| compound | space group | case | method | remark | result |
|---|---|---|---|---|---|
| Hf2N2O | I4/mmm | (101) surface, 7.4 Å film | GGA-PBEsol | - | conduction band minimum below the vacuum level 2.4 eV |
| MoTiC2 (11-20) surface | P-6m2, hexagonal | thickness t = 5.4 Å | GGA-PBEsol | doubtful: the cells may differ in a second way, such as a distortion that only some of them made, so their differences needn't come from the stated change | γ_surf 2.4 J/m2 |
| WMoS2Se2 | Cm, monoclinic | isolated sheet, 2-layer slab | HSE06@PBE | doubtful | ionization energy 5.3 eV |
| AlBN2 | Amm2, orthorhombic | - | LDA | - | average volume per atom 10 Å3/atom |
| W3Se4S2 | - | isolated sheet | r²SCAN | - | mean NN distance 2.464 Å; thickness d from the bottommost to the topmost atom 3.426 Å; length of lattice vector a 5.661 Å; average distance from S to its 3 nearest neighbors 2.405 Å; average distance from Se to its 3 nearest neighbors 2.539 Å |
| LaSi2TaO8 (100) surface | I-4m2, tetragonal | thickness t = 10.3 Å | PBE0@PBE | - | conduction band minimum below the vacuum level 2.9 eV |
| Li2Bi2Se3S | Imm2 | - | LDA | - | length of lattice vector a 5.605 Å; lattice parameter b 5.688 Å; lattice parameter c 11.24 Å; mass per unit volume 6.497 g/cc; mean NN distance 2.737 Å; minimum atomic pair distance r_min 2.653 Å |
| hexagonal close-packed iridium (10-10) surface | - | thickness t = 7.1 Å | WC | - | D(E) averaged from about 0.2 eV below to about 0.2 eV above EF 1.341 states/eV per atom |
| Sr2HfRuO6 | I4/m, tetragonal | - | GGA-PBEsol | - | E_f -2.6 eV atom⁻¹ |
| arsenolamprite (arsenic) | - | isolated sheet, 2-layer slab | PBE+D3(BJ) | - | D(E) averaged from about 0.2 eV below to about 0.2 eV above EF 0.054 states/eV per atom |
| Hf5ZrC6 | C2/m, monoclinic | - | LAK | - | D(E) averaged from about 0.4 eV below to about 0.4 eV above EF 0.115 states/eV per atom |
| KCu4S3 | P4/mmm, tetragonal | neutral potassium monovacancy (VK), 32 atoms/cell | WC | - | D(E) averaged from about 0.4 eV below to about 0.4 eV above EF 0.539 states/eV per atom |